Simulation summary

We ran r²SCAN+rVV10 on a pseudomorphic Al film on the bare cubic TaN(100) surface (3 ML) (remark: includes a change of the substrate itself; a soft, vacancy-free slab, unlike the real crystal) and found that its Bader partial charge per atom in the first layer is 0.56 e.